First-principles data

crystal & symmetry & system & functional & result \\
\hline
HfTiBS & R3m & - & HISS & density of states within about 0.2 eV of the Fermi energy 0.325 states/eV per atom; average Fermi velocity 5.160 10⁵ m/s \\
NaZr2BiTe2 & R-3m, No. 166 & at 1.5 GPa & DFT (r2SCAN) & density of states within about 0.2 eV of the Fermi energy 0.378 states/eV per atom \\
Zr3AgZn2 & P4/mmm, No. 123 & -1.6% isotropic strain within the (001) plane & DFT (r2SCAN) & density of states within about 0.2 eV of the Fermi energy 0.594 states/eV per atom; strain energy E_s 2.150 meV atom⁻¹; mean in-plane normal stress in the tension-positive convention -0.913 GPa \\
D019 WCo3 & P63/mmc & -3% uniaxial strain along [0001], other dimensions held & r2SCAN+rVV10 & density of states within about 0.2 eV of the Fermi energy 0.552 states/eV per atom; spin polarisation in the vicinity of the Fermi level -3.81 %; maximum spin magnetic moment on a single atom 0.487 μ_B; strain energy E_s 13.60 meV atom⁻¹; applied uniaxial stress (σ > 0 for tension) -14.59 GPa \\
BaInGa3 & I-4m2 & +3% biaxial strain in the (001) plane & DFT-PBEsol & density of states within about 0.2 eV of the Fermi energy 0.301 states/eV per atom; strain energy E_s 8.941 meV atom⁻¹; mean in-plane normal stress in the tension-positive convention 1.968 GPa \\
FePt3B2 & Fmm2, No. 42 & at the lattice parameters of FeNi3B2 & hybrid DFT (HSE06) & density of states within about 0.2 eV of the Fermi energy 0.290 states/eV per atom; spin polarisation in the vicinity of the Fermi level -13.60 %; maximum spin magnetic moment on a single atom 2.648 μ_B \\
Au2AgZn & C2/m, No. 12 & - & vdW-DF-C09 & density of states within about 0.2 eV of the Fermi energy 0.278 states/eV per atom; average Fermi velocity 10.95 10⁵ m/s; isotropically averaged Drude plasma energy 8.120 eV; direction-averaged ρλ 9.326 10⁻¹⁶ Ω m² \\
BaAgZnAs2 & I-4m2, No. 119 & - & HISS+SOC & density of states within about 0.2 eV of the Fermi energy 0.340 states/eV per atom \\